Calculated properties

| Formula | Symmetry | System | Functional | Remark | ΔE_sub [eV] |
|---|---|---|---|---|---|
| NbMo3 | P4/mmm | Ti substituting for Nb, 1 in 8 | r2SCAN | - | -0.15 |
| ordered Mg0.25Zn0.75S | No. 8 | substitutional Al impurity at the Zn site (Al_Zn) (site 1 of 3), substituted fraction x = 1/12 | r2SCAN+D4 | - | 1.39 |
| SrYCuSe3 | No. 63 | substitutional Mn impurity at the Cu site (Mn_Cu), substituted fraction x = 1/6 | MACE-MPA-0 (machine-learned potential) | - | 0.48 |
| rhombohedral antimony tritelluride | - | substitutional Li impurity at the Sb site (Li_Sb), substituted fraction x = 1/14 | rVV10 | - | -0.64 |
| BaAl2O4 (barium monoaluminate) | No. 182 | substitutional P impurity at the O site (P_O) (5-fold site), substituted fraction x = 1/24 | PBEsol | - | 6.86 |
| ordered GeS0.25Te0.75 | No. 8 | substitutional P impurity at the Te site (P_Te) (site 1 of 4), substituted fraction x = 1/12 | r2SCAN | - | 0.66 |
| CrTa2NbC4 | No. 160 | substitutional W impurity at the Nb site (W_Nb), substituted fraction x = 1/4 | PBEsol | - | 1.45 |
| Ga3AlN2P2 | No. 156 | substitutional C impurity at the N site (C_N) (next to 1 Al and 3 Ga), substituted fraction x = 1/8 | SCAN | doubtful: it includes the strain energy of another functional's geometry | 1.89 |
| ordered V3Sn0.25Ge0.75 | No. 47 | substitutional As impurity at the Ge site (As_Ge) (site 2 of 2), substituted fraction x = 1/6 | PBEsol | - | -0.50 |
| NbMoS3Se | P1 | I substituting for Se, 1 in 6 | PET-MAD-S 1.6 (machine-learned potential) | doubtful: it includes the strain energy of another functional's geometry | 0.36 |
| NbS2 | - | As substituting for S in a sheet, 1 in 24 | LDA | doubtful: it includes the strain energy of another functional's geometry | 2.15 |
| CsCu3O2 | No. 164 | substitutional Ni impurity at the Cu site (Ni_Cu), substituted fraction x = 1/18 | r2SCAN | - | 0.34 |